Relaxed structures from a DFT study of these cases:
- C on O's site with added H near the interface of amorphous HfO2 on amorphous InGa3Zn2O8
- C on O's site near the interface of amorphous HfO2 on amorphous InGa3Zn2O8

They can include metastable forms and reference structures, such as a clean host or a free molecule. Learned potentials proposed many of the starting structures, and made any amorphous part.

A periodic cell (CGa30Hf40In10O159Zn20), relaxed in r2SCAN:
260
Lattice="11 0 0 0 11 0 0 0 25.96" pbc="T T T"
O 0.601 1.307 0.349
Ga 0.867 4.868 0.264
Ga 1.862 9.347 0.546
O 0.724 7.935 0.693
O 4.289 10.993 0.656
O 4.536 5.737 0.766
Zn 4.775 1.903 0.94
O 10.246 5.821 0.964
O 3.492 8.46 0.981
In 9.726 2.422 1.07
O 7.764 9.83 1.367
Zn 7.286 0.786 1.697
O 7.264 5.987 1.714
O 1.803 5.561 1.773
Zn 7.048 7.983 1.766
In 9.872 9.891 1.795
O 1.045 10.364 1.918
Ga 1.406 1.323 2.09
O 3.153 2.052 2.107
Zn 5.693 4.617 2.071
Ga 4.49 9.785 2.102
O 6.168 2.652 2.152
O 0.555 3.048 2.32
Ga 0.423 6.919 2.315
O 9.562 7.882 2.398
O 9.358 0.833 2.506
O 8.844 3.688 2.503
Ga 8.955 5.541 2.52
Zn 2.646 3.861 2.638
In 3.409 6.796 2.605
O 5.835 0.042 2.923
O 5.221 8.088 2.922
O 1.664 7.992 3.24
O 4.221 4.898 3.382
O 3.371 10.284 3.485
Zn 4.173 1.119 3.631
Zn 7.545 2.8 3.602
O 10.628 5.75 3.587
Ga 1.542 9.813 3.78
Ga 0.187 4.027 3.877
O 1.213 0.851 4.029
O 8.201 6.144 4.222
O 10.567 9.695 4.262
Ga 6.832 10.649 4.407
In 9.295 7.929 4.498
In 10.129 0.845 4.574
O 1.899 3.966 4.588
O 7.32 8.899 4.553
Ga 5.732 7.903 4.693
O 8.035 0.998 4.91
O 3.13 6.663 4.918
O 10.174 2.998 5.018
O 3.897 2.256 5.089
O 6.753 3.566 5.112
Ga 3.425 4.863 5.172
Ga 7.315 5.215 5.503
O 5.876 6.351 5.599
O 5.904 0.146 5.897
In 2.097 1.572 5.895
O 1.97 9.556 5.901
Zn 5.218 3.01 6.189
Ga 2.834 7.884 6.18
O 4.669 8.533 6.202
O 9.809 7.891 6.486
O 10.682 0.372 6.591
Zn 10.97 9.433 6.631
Ga 7.428 1.056 6.741
Ga 10.392 3.404 6.805
C 2.665 10.621 6.802
O 4.105 4.528 6.873
Ga 4.619 10.306 6.916
O 1.085 2.814 7.241
O 7.886 5.218 7.276
O 10.474 5.163 7.283
Zn 5.634 7.062 7.362
O 6.314 2.266 7.573
O 9.072 2.326 7.606
Ga 9.088 6.633 7.642
O 1.983 7.42 7.727
O 8.229 10.755 7.829
O 7.351 7.648 8.175
Ga 9.872 0.58 8.26
Zn 0.884 5.854 8.276
O 5.625 10.362 8.477
In 7.657 3.582 8.675
O 0.224 9.825 8.666
Ga 2.091 10.32 8.672
Ga 4.146 4.619 8.807
Ga 7.31 9.413 8.825
O 4.496 6.645 8.867
Zn 1.687 2.608 8.98
Zn 5.455 1.404 9.134
O 3.721 2.799 9.095
O 10.134 6.885 9.232
Ga 2.786 7.386 9.467
O 5.963 4.598 9.572
O 2.333 5.438 9.593
O 3.308 9.182 9.597
O 1.915 0.733 9.84
Ga 10.63 8.682 10.019
O 9.874 1.011 10.083
O 7.128 2.006 10.084
O 8.846 9.331 10.134
In 6.261 6.628 10.167
O 6.324 8.837 10.445
O 8.808 4.14 10.451
O 1.239 7.783 10.596
O 1.117 3.092 10.745
Ga 9.498 5.854 10.695
Ga 4.721 9.839 10.662
O 4.808 0.655 10.767
Ga 8.255 0.886 11.018
Zn 0.509 0.419 11.106
In 3.277 1.962 11.13
O 8.076 6.845 11.169
Ga 1.814 4.768 11.408
Zn 7.165 3.424 11.54
O 3.532 4.001 11.63
O 10.933 5.271 11.673
Ga 7.862 8.798 11.672
O 0.052 9.605 11.848
O 5.035 6.662 11.859
In 10.227 3.101 11.982
O 7.609 10.663 12.227
O 4.425 9.315 12.386
O 8.315 2.071 12.504
Ga 4.699 5.035 12.511
Ga 1.093 8.03 12.477
O 10.986 1.28 12.802
O 2.073 6.313 12.804
O 2.786 0.934 12.883
O 6.204 4.101 12.973
Zn 5.636 8.036 13.187
O 1.3 3.728 13.305
O 10.538 7.379 13.371
O 7.536 8.227 13.37
Zn 10.354 10.421 13.451
Zn 3.408 10.22 13.624
O 9.707 4.151 13.804
Hf 0.222 5.503 13.851
Hf 7.391 0.792 14.085
Hf 1.564 1.953 14.072
O 2.056 8.601 14.061
O 4.261 5.225 14.356
Zn 8.893 7.464 14.51
O 5.712 2.01 14.717
Hf 3.146 6.914 14.692
O 8.903 10.665 14.727
Hf 5.7 4.004 15.039
O 4.889 7.926 14.976
O 0.498 10.763 15.053
O 8.457 2.122 15.339
O 1.636 5.654 15.348
O 6.1 10.599 15.273
O 3.034 2.436 15.486
O 3.272 10.574 15.517
O 7.298 5.049 15.578
O 10.051 5.939 15.598
O 0.408 2.167 15.744
Hf 9.104 4.08 15.79
Hf 9.931 0.837 16.098
Hf 4.59 0.965 16.118
O 7.942 7.879 16.148
Hf 1.545 9.446 16.147
Hf 6.152 8.847 16.416
O 2.676 7.652 16.596
O 10.974 8.096 16.704
O 5.391 3.939 17.032
O 10.94 4.101 17.041
Hf 1.819 2.977 17.138
Hf 0.664 6.191 17.059
O 10.101 10.375 17.503
O 5.945 1.198 17.619
O 5.463 7.179 17.551
O 8.422 4.263 17.711
Hf 9.121 8.484 17.74
Hf 6.832 5.617 17.794
O 9.511 1.823 17.885
O 3.487 1.863 17.888
O 4.923 9.712 17.911
O 7.472 9.681 17.905
O 2.148 10.079 17.892
O 2.169 4.816 18.003
Hf 3.669 8.079 18.423
O 1.034 1.773 18.558
O 8.225 6.836 18.678
Hf 5.272 2.833 18.8
Hf 10.041 3.637 18.885
O 10.742 5.756 18.895
O 1.647 7.511 18.988
Hf 6.399 10.927 19.217
Hf 10.068 0.412 19.253
Hf 2.663 0.489 19.314
O 6.059 4.77 19.417
O 10.127 8.428 19.545
O 3.828 6.455 19.673
O 6.908 2.093 19.81
Hf 1.775 5.617 19.908
O 4.618 0.923 19.995
O 3.255 9.41 20.096
O 8.353 10.799 20.116
O 0.776 10.776 20.17
O 0.716 3.9 20.316
O 8.84 4.515 20.253
O 4.18 3.434 20.432
Hf 9.458 6.489 20.433
O 9.845 2.077 20.473
Hf 0.964 8.761 20.511
O 6.138 9.739 20.947
O 2.351 1.605 21.136
Hf 4.739 5.319 21.166
Hf 7.625 3.245 21.293
O 0.403 6.781 21.265
O 8.057 7.681 21.32
Hf 0.548 2.305 21.532
O 2.652 5.576 21.739
Hf 8.109 9.624 21.806
Hf 4.364 9.03 21.869
O 10.264 9.498 21.917
Hf 4.202 2.003 21.992
O 6.637 4.888 21.982
O 5.3 7.17 22.021
O 2.283 8.422 22.154
O 6.224 2.128 22.519
O 9.136 5.693 22.458
O 4.217 10.955 22.522
O 4.235 3.967 22.901
Hf 7.245 6.658 22.942
O 8.693 2.817 22.972
O 0.466 3.49 23.131
Hf 1.628 6.741 23.07
O 0.439 0.943 23.238
O 7.238 8.688 23.507
O 8.679 10.758 23.507
Hf 10.677 10.154 23.732
Hf 9.649 4.401 23.906
O 0.289 8.185 23.91
O 3.169 1.722 24.032
O 4.282 8.908 24.027
Hf 7.112 2.175 24.4
O 3.116 6.35 24.404
O 0.329 5.782 24.535
O 5.809 5.956 24.488
Hf 3.928 10.854 24.551
O 6.093 0.281 24.692
Hf 1.267 2.209 24.663
O 8.514 6.525 24.724
Hf 4.143 4.474 24.781
O 1.942 10.271 24.942
O 8.042 3.889 25.122
Hf 7.516 9.927 25.148
O 5.437 2.992 25.373
Hf 4.62 7.435 25.387
Hf 10.227 7.357 25.396
O 10.688 3.507 25.538
O 2.334 3.841 25.521
O 9.653 9.417 25.526
Zn 7.224 5.476 25.823
O 8.191 1.218 25.932
O 6.269 8.406 25.952

A periodic cell (CGa30Hf40In10O159Zn20), relaxed in r2SCAN:
260
Lattice="11 0 0 0 11 0 0 0 25.96" pbc="T T T"
O 6.3 8.419 0.033
O 0.57 1.323 0.32
Ga 0.844 4.871 0.266
Ga 1.825 9.361 0.559
O 4.329 0.013 0.663
O 4.424 5.845 0.7
O 0.549 8.062 0.872
Zn 4.83 1.928 0.971
O 10.28 5.861 1.015
O 3.455 8.492 0.974
In 9.703 2.435 1.056
O 7.739 9.976 1.338
Zn 7.293 0.837 1.738
O 1.82 5.556 1.77
O 7.142 5.79 1.796
Zn 7.105 7.974 1.772
In 9.823 9.85 1.822
O 1.034 10.412 1.907
Ga 1.397 1.318 2.053
O 3.152 2.041 2.082
Ga 4.486 9.778 2.099
O 6.316 2.502 2.239
O 0.58 3.059 2.277
O 9.056 7.817 2.331
Ga 0.556 6.851 2.366
O 9.349 0.886 2.538
Ga 8.914 5.671 2.519
In 3.514 6.72 2.537
Zn 2.579 3.821 2.632
O 9.027 3.773 2.606
Zn 5.94 4.402 2.643
O 5.267 8.049 2.871
O 5.786 10.987 2.984
O 1.73 7.997 3.264
O 4.181 4.801 3.377
O 3.338 10.312 3.45
Zn 4.174 1.119 3.594
O 10.612 5.845 3.63
Ga 1.54 9.819 3.733
Zn 7.874 2.741 3.771
Ga 0.018 4.012 3.8
O 1.165 0.827 4.034
O 10.469 9.629 4.018
O 8.14 6.169 4.267
In 9.217 7.942 4.497
Ga 6.76 10.689 4.476
In 10.111 0.751 4.583
O 1.747 3.859 4.588
Ga 5.746 7.891 4.648
O 7.287 8.962 4.684
O 6.59 3.762 4.792
O 3 6.504 4.868
O 8.011 1.017 4.975
O 3.876 2.31 5.024
O 10.053 2.965 5.006
Ga 3.298 4.728 5.155
Ga 7.229 5.279 5.554
In 2.099 1.583 5.83
O 5.897 6.502 5.797
O 4.446 8.61 5.796
O 1.871 9.555 5.879
O 5.844 0.271 5.963
Ga 2.735 7.829 6.022
Zn 5.264 3.018 6.08
O 9.811 7.842 6.476
O 10.518 0.186 6.577
Ga 7.431 1.051 6.818
Ga 10.359 3.383 6.782
O 4.064 4.453 6.827
Zn 0.01 9.303 6.767
Ga 4.562 10.214 6.771
C 2.612 10.614 6.766
O 0.992 2.658 7.241
O 8.031 5.055 7.188
O 10.557 5.122 7.286
Zn 5.613 7.512 7.435
O 6.34 2.361 7.529
O 9.067 2.275 7.617
Ga 9.156 6.538 7.637
O 1.996 7.438 7.676
O 5.684 9.44 8.02
O 8.122 10.799 8.011
Ga 9.854 0.543 8.279
Zn 0.926 5.863 8.295
O 7.519 7.432 8.302
In 7.716 3.604 8.707
Ga 4.165 4.707 8.72
O 0.256 9.818 8.713
Ga 2.123 10.348 8.668
O 4.515 6.679 8.847
Ga 7.415 9.247 8.817
Zn 1.661 2.643 8.964
Zn 5.388 1.805 9.138
O 3.695 2.891 9.1
O 10.22 6.836 9.24
Ga 2.818 7.407 9.423
O 5.968 4.599 9.498
O 2.375 5.455 9.583
O 3.309 9.203 9.613
O 1.894 0.762 9.824
O 9.858 1.002 10.091
O 7.096 2.083 10.133
In 6.319 6.596 10.14
Ga 10.691 8.641 10.053
O 8.916 9.262 10.158
O 4.736 0.585 10.407
O 6.381 8.85 10.438
O 8.855 4.149 10.469
O 1.298 7.764 10.61
O 1.153 3.113 10.744
Ga 9.545 5.865 10.725
Ga 4.752 9.787 10.664
Ga 8.233 0.917 11.012
Zn 0.496 0.394 11.085
In 3.271 1.939 11.102
O 8.105 6.819 11.223
Ga 1.865 4.786 11.401
Zn 7.282 3.49 11.623
O 3.558 3.976 11.665
O 10.983 5.27 11.694
Ga 7.899 8.8 11.688
O 5.088 6.665 11.844
O 0.102 9.59 11.86
In 10.305 3.093 12.028
O 7.598 10.683 12.215
O 4.545 9.382 12.41
O 8.379 2.071 12.512
Ga 4.725 5.042 12.512
Ga 1.144 8.019 12.491
O 0.066 1.259 12.798
O 2.12 6.3 12.818
O 2.904 0.948 12.882
O 6.23 4.12 13
Zn 5.69 8.015 13.197
O 1.312 3.697 13.335
O 10.591 7.377 13.387
O 7.588 8.255 13.392
Zn 10.41 10.414 13.463
Zn 3.463 10.208 13.654
O 9.722 4.166 13.814
Hf 0.259 5.495 13.869
Hf 7.426 0.788 14.102
Hf 1.639 1.925 14.093
O 2.116 8.609 14.052
O 4.288 5.243 14.359
Zn 8.938 7.471 14.531
O 5.758 2.02 14.734
Hf 3.179 6.923 14.717
O 8.953 10.677 14.723
O 4.922 7.94 14.976
Hf 5.706 4.011 15.067
O 0.55 10.775 15.052
O 8.498 2.13 15.343
O 6.136 10.608 15.289
O 1.664 5.666 15.369
O 3.095 2.468 15.491
O 3.296 10.598 15.53
O 7.306 5.055 15.596
O 10.068 5.952 15.604
O 0.471 2.169 15.753
Hf 9.112 4.097 15.805
Hf 9.975 0.856 16.103
Hf 4.625 0.981 16.136
O 7.968 7.902 16.156
Hf 1.571 9.458 16.177
Hf 6.175 8.856 16.441
O 2.711 7.68 16.61
O 10.997 8.109 16.712
O 10.953 4.112 17.044
Hf 1.848 3.001 17.148
O 5.401 3.958 17.061
Hf 0.673 6.2 17.076
O 10.127 10.391 17.501
O 5.965 1.215 17.635
O 5.482 7.186 17.565
O 8.438 4.278 17.728
Hf 6.842 5.62 17.83
Hf 9.138 8.503 17.755
O 9.538 1.841 17.882
O 3.505 1.881 17.895
O 4.941 9.721 17.927
O 7.49 9.696 17.924
O 2.157 10.114 17.904
O 2.178 4.841 18.014
Hf 3.688 8.091 18.452
O 1.058 1.808 18.567
O 8.236 6.855 18.691
Hf 5.278 2.845 18.831
Hf 10.06 3.658 18.901
O 10.748 5.78 18.902
O 1.663 7.536 19.002
Hf 6.412 10.948 19.243
Hf 10.075 0.429 19.259
Hf 2.674 0.522 19.335
O 6.099 4.762 19.458
O 10.135 8.457 19.559
O 3.844 6.463 19.691
O 6.922 2.102 19.819
Hf 1.781 5.644 19.926
O 4.627 0.95 20.001
O 3.261 9.434 20.11
O 8.37 10.815 20.133
O 0.779 10.802 20.181
O 0.726 3.926 20.325
O 8.867 4.541 20.282
O 9.864 2.095 20.466
O 4.192 3.466 20.464
Hf 9.458 6.522 20.456
Hf 0.972 8.789 20.53
O 6.145 9.777 20.975
O 2.354 1.641 21.143
Hf 4.727 5.351 21.226
Hf 7.596 3.298 21.292
O 0.404 6.807 21.273
O 8.049 7.708 21.33
Hf 0.548 2.33 21.543
O 2.645 5.606 21.756
Hf 8.121 9.646 21.828
Hf 4.364 9.076 21.894
Hf 4.191 2.053 22.037
O 6.633 4.933 22.016
O 5.294 7.212 22.048
O 10.284 9.494 21.952
O 2.272 8.459 22.174
O 4.208 0.003 22.537
O 6.211 2.175 22.518
O 9.139 5.76 22.492
O 8.675 2.872 22.962
O 4.228 4.015 22.95
Hf 7.246 6.697 22.983
O 0.45 3.524 23.138
Hf 1.614 6.777 23.094
O 0.44 0.966 23.236
O 7.25 8.715 23.533
O 8.69 10.785 23.51
Hf 10.684 10.175 23.763
Hf 9.625 4.436 23.922
O 3.154 1.756 24.048
O 0.309 8.213 23.995
O 4.287 8.967 24.033
Hf 7.101 2.22 24.406
O 3.113 6.408 24.376
O 5.808 5.989 24.501
O 0.315 5.817 24.57
Hf 3.921 10.893 24.575
O 6.085 0.337 24.681
Hf 1.25 2.243 24.658
O 8.489 6.511 24.795
Hf 4.128 4.535 24.852
O 1.929 10.287 24.959
O 8.038 3.91 25.142
Hf 7.513 9.994 25.168
O 5.438 3.043 25.421
Hf 10.185 7.371 25.441
Hf 4.634 7.481 25.39
O 10.664 3.536 25.542
O 2.313 3.868 25.536
O 9.622 9.434 25.534
O 8.216 1.267 25.889
Zn 7.125 5.43 25.888

A periodic cell (CGa30Hf40In10O159Zn20, charge -2), relaxed in r2SCAN:
260
Lattice="11 0 0 0 11 0 0 0 25.96" pbc="T T T"
O 6.303 8.399 0.025
Ga 0.841 4.832 0.233
O 0.575 1.297 0.346
O 4.319 0 0.63
O 4.4 5.83 0.646
Ga 1.817 9.337 0.582
O 0.557 8.012 0.809
Zn 4.78 1.917 0.933
O 3.48 8.505 0.896
O 10.284 5.822 0.982
In 9.696 2.418 1.085
O 7.71 9.989 1.333
O 1.829 5.454 1.728
Zn 7.284 0.873 1.77
O 7.106 5.764 1.811
Zn 7.072 7.945 1.79
In 9.772 9.833 1.828
O 1.002 10.362 1.939
Ga 1.373 1.27 2.116
O 3.111 2.006 2.054
Ga 4.489 9.762 2.075
O 6.211 2.448 2.163
O 0.533 3.002 2.332
Ga 0.586 6.783 2.296
O 9.008 7.748 2.282
Ga 8.901 5.674 2.512
In 3.543 6.653 2.514
O 9.333 0.89 2.55
O 8.952 3.776 2.56
Zn 2.599 3.769 2.663
Zn 6.019 4.288 2.715
O 5.243 8.036 2.849
O 5.785 10.954 2.98
O 1.833 7.91 3.058
O 4.22 4.764 3.347
O 3.321 10.305 3.389
Zn 4.188 1.105 3.569
O 10.632 5.841 3.593
Ga 1.567 9.684 3.74
Ga 0.072 4.032 3.836
O 10.324 9.6 3.913
Zn 8.152 2.8 4.013
O 1.199 0.798 4.099
O 8.2 6.106 4.303
Ga 6.83 10.68 4.435
In 9.197 7.919 4.519
In 10.163 0.667 4.606
O 1.767 3.911 4.593
O 7.261 8.922 4.615
Ga 5.652 7.945 4.656
O 6.635 3.745 4.767
O 3.866 2.366 4.933
O 3.106 6.492 4.858
O 8.084 0.992 5.005
O 10.023 3.005 5.009
Ga 3.361 4.71 5.148
O 1.516 9.153 5.528
Ga 7.214 5.282 5.576
O 5.903 6.532 5.771
O 4.359 8.682 5.778
O 5.924 0.225 5.914
In 2.178 1.502 5.931
Zn 5.292 2.944 6.019
Ga 2.663 7.823 5.974
O 9.725 7.873 6.526
O 10.584 0.169 6.6
Ga 10.325 3.376 6.822
O 4.135 4.429 6.825
Zn 0.09 9.26 6.813
Ga 4.64 10.217 6.816
Ga 7.422 1.013 6.857
O 8.001 4.99 7.209
O 0.931 2.612 7.283
O 10.558 5.133 7.263
C 3.233 0.334 7.383
Zn 5.642 7.455 7.435
O 6.248 2.278 7.546
O 9.019 2.258 7.622
Ga 9.152 6.495 7.643
O 2.006 7.447 7.685
O 5.818 9.33 7.934
O 8.18 10.772 8.019
Ga 9.895 0.562 8.28
Zn 0.919 5.883 8.302
Zn 4.574 1.452 8.418
O 7.544 7.351 8.369
In 7.565 3.522 8.743
Ga 4.173 4.74 8.725
O 0.412 9.897 8.737
O 4.519 6.691 8.848
Ga 7.488 9.203 8.797
Ga 2.28 10.515 8.819
Zn 1.597 2.623 9.04
O 3.578 3.011 9.167
O 10.249 6.85 9.23
Ga 2.829 7.454 9.417
O 5.93 4.636 9.573
O 2.359 5.529 9.615
O 3.379 9.216 9.69
Ga 10.759 8.695 10.024
O 1.965 0.858 10.089
O 9.889 1.002 10.107
O 8.979 9.247 10.138
O 4.873 0.634 10.238
O 7.098 2.098 10.2
In 6.328 6.626 10.162
O 6.434 8.884 10.436
O 8.817 4.192 10.49
O 1.319 7.836 10.632
O 0.914 3.283 10.695
Ga 9.526 5.896 10.697
Ga 4.84 9.87 10.666
Ga 8.24 0.951 10.997
In 3.564 1.983 11.099
Zn 0.494 0.476 11.188
O 8.111 6.857 11.261
Ga 1.793 4.83 11.372
Zn 7.211 3.468 11.621
O 3.488 4.019 11.71
O 10.957 5.451 11.745
Ga 7.948 8.815 11.681
O 5.078 6.737 11.864
O 0.109 9.651 11.893
In 10.244 3.147 12.025
O 7.697 10.693 12.222
O 4.671 9.56 12.443
Ga 4.693 5.101 12.488
Ga 1.155 8.098 12.505
O 8.386 2.085 12.56
O 2.116 6.397 12.846
O 3.049 1.095 12.914
O 0.118 1.341 12.916
O 6.154 4.116 12.999
Zn 5.701 8.092 13.201
O 1.315 3.836 13.319
O 7.596 8.307 13.399
O 10.63 7.515 13.505
Zn 10.394 10.432 13.488
Zn 3.485 10.293 13.654
O 9.712 4.226 13.807
Hf 0.229 5.588 13.866
Hf 1.748 2.1 14.037
O 2.178 8.7 14.047
Hf 7.47 0.814 14.091
O 4.259 5.297 14.341
Zn 8.95 7.583 14.544
O 5.819 2.03 14.736
Hf 3.171 6.963 14.698
O 8.932 10.683 14.77
O 4.92 7.979 14.975
Hf 5.6 4.004 15.068
O 0.439 10.633 15.121
O 8.579 2.147 15.344
O 6.127 10.621 15.31
O 1.648 5.719 15.362
O 3.231 2.636 15.475
O 3.255 10.704 15.534
O 7.226 5.04 15.593
O 10.039 5.981 15.629
O 0.653 2.053 15.755
Hf 9.058 4.142 15.773
Hf 10.022 0.856 16.11
Hf 4.662 1.003 16.127
O 7.956 7.913 16.165
Hf 1.597 9.453 16.173
Hf 6.164 8.865 16.445
O 2.727 7.687 16.616
O 0.001 8.114 16.754
O 10.947 4.067 16.986
Hf 1.889 3.003 17.146
O 5.385 3.949 17.083
Hf 0.649 6.196 17.066
O 10.058 10.396 17.536
O 5.978 1.206 17.647
O 5.473 7.179 17.566
O 8.432 4.277 17.712
Hf 6.82 5.608 17.825
Hf 9.131 8.498 17.764
O 9.564 1.835 17.895
O 3.513 1.856 17.874
O 4.923 9.714 17.933
O 2.141 10.119 17.915
O 2.161 4.847 18.006
O 7.463 9.671 17.958
Hf 3.68 8.081 18.456
O 1.083 1.836 18.588
O 8.221 6.84 18.688
Hf 5.279 2.833 18.841
Hf 10.067 3.647 18.874
O 10.734 5.759 18.882
O 1.655 7.531 19.008
Hf 10.05 0.422 19.283
Hf 2.66 0.522 19.331
Hf 6.4 10.932 19.255
O 6.084 4.755 19.459
O 10.119 8.438 19.568
O 3.834 6.447 19.686
O 6.923 2.091 19.823
Hf 1.77 5.639 19.921
O 4.618 0.941 19.999
O 3.248 9.423 20.112
O 0.766 10.795 20.177
O 8.35 10.809 20.153
O 0.712 3.926 20.326
O 8.856 4.521 20.254
Hf 9.443 6.496 20.447
O 9.846 2.096 20.478
O 4.17 3.45 20.451
Hf 0.957 8.781 20.531
O 6.135 9.755 20.981
O 2.343 1.629 21.15
Hf 4.72 5.33 21.223
Hf 7.612 3.276 21.296
O 0.39 6.789 21.259
O 8.044 7.684 21.329
Hf 0.539 2.328 21.547
O 2.632 5.594 21.746
Hf 8.113 9.62 21.84
Hf 4.351 9.058 21.886
O 10.274 9.487 21.945
Hf 4.183 2.035 22.038
O 6.629 4.908 22.005
O 5.287 7.19 22.037
O 2.248 8.445 22.171
O 6.206 2.156 22.5
O 9.129 5.719 22.473
O 4.193 10.984 22.522
O 4.218 4.001 22.927
O 8.667 2.85 22.973
Hf 7.242 6.667 22.985
O 0.436 3.501 23.143
Hf 1.592 6.755 23.088
O 0.422 0.942 23.23
O 7.26 8.684 23.54
O 8.684 10.762 23.509
Hf 10.673 10.151 23.77
Hf 9.601 4.421 23.942
O 3.136 1.721 24.032
O 0.264 8.18 23.966
O 4.28 8.95 24.004
O 3.104 6.404 24.344
Hf 7.087 2.195 24.405
O 5.81 5.968 24.483
O 0.298 5.79 24.55
Hf 3.893 10.864 24.57
O 6.067 0.313 24.651
Hf 1.234 2.196 24.67
Hf 4.117 4.527 24.838
O 8.482 6.442 24.778
O 1.896 10.259 24.957
O 8.014 3.884 25.149
Hf 7.499 9.993 25.183
O 5.411 3.025 25.365
Hf 10.16 7.348 25.436
Hf 4.632 7.476 25.37
O 10.651 3.493 25.539
O 2.303 3.838 25.478
O 9.606 9.409 25.534
O 8.209 1.238 25.866
Zn 7.09 5.393 25.912
